[r2SCAN] (4 1 1)-oriented molybdenum antimonide surface (space group Im3̄m): surface energy σ = 0.95 J/m^2
[PBE] (101̄3)-oriented YAuSi surface (space group P6₃mc): surface energy σ = 1.19 J/m^2
[PBE] (1 0 0)-oriented Ca₃Pb surface (space group Pm3̄m): surface energy σ = 0.68 J/m^2
[r²SCAN+rVV10] (1 1 2)-oriented K₂PdH₄ surface (space group I4/mmm): surface energy σ = 0.30 J/m^2
[rev-vdW-DF2] Ca2Pb (space group Pnma), (101) surface (remark: perhaps lowered by a distortion): surface energy σ = 0.75 J/m^2
[r²SCAN+rVV10] La2OsZn (space group Fm-3m), (111) surface, another cut (remark: perhaps lowered by a distortion): surface energy σ = 0.83 J/m^2
[PBE] (0001)-oriented Ba₅Bi₃ surface (space group P6₃/mcm): surface energy σ = 0.38 J/m^2
[r²SCAN+rVV10] MoH2 (space group P63mc), (10-11) surface: surface energy σ = 1.51 J/m^2
[PBE] (1 1 1)-oriented Pd₂CuSb surface (space group Fm3̄m) (remark: perhaps lowered by a distortion): surface energy σ = 0.91 J/m^2
[PBE] (2 1 0)-oriented SrPd surface (space group Pm3̄m) (remark: perhaps lowered by a distortion): surface energy σ = 0.65 J/m^2
[r2SCAN] Na2Bi3Te6 (space group R-3m), (01-18) surface: surface energy σ = 0.20 J/m^2
[r²SCAN+rVV10] BaPd2 (space group Imma), (011) surface: surface energy σ = 0.67 J/m^2
[r2SCAN] La2NiCu (space group Fm-3m), (331) surface, no spin: surface energy σ = 0.88 J/m^2
[r2SCAN] (0 0 1)-oriented ErPt surface (space group Pnma): surface energy σ = 1.36 J/m^2
[r2SCAN] (1 1 1)-oriented LiPd₂Pb surface (space group Fm3̄m) (remark: perhaps lowered by a distortion): surface energy σ = 0.83 J/m^2
[r2SCAN] CuSe (space group R-3m), (0001) surface: surface energy σ = 0.06 J/m^2
[r2SCAN] (1 1 0)-oriented Sr₂PdAs₂ surface (space group Immm): surface energy σ = 0.58 J/m^2
[r²SCAN+rVV10] (1 0 0)-oriented thallium fluoride surface (space group Pbcm): surface energy σ = 0.17 J/m^2
[PBE] (101̄0)-oriented α-yttrium surface: surface energy σ = 0.97 J/m^2
[r2SCAN] (1 1 2)-oriented ZrVP surface (space group Pnma): surface energy σ = 2.20 J/m^2
[r²SCAN+rVV10] (101̄0)-oriented LiMgI₃ surface (space group P3̄1m) (remark: perhaps lowered by a distortion): surface energy σ = 0.08 J/m^2
[r2SCAN] MgAuGa (space group P-62m), (11-21) surface: surface energy σ = 0.85 J/m^2
[r2SCAN] Pd9P (space group Cm), (001) surface: surface energy σ = 1.39 J/m^2
[r2SCAN] La2Ru2Al (space group C2/c), (110) surface: surface energy σ = 1.05 J/m^2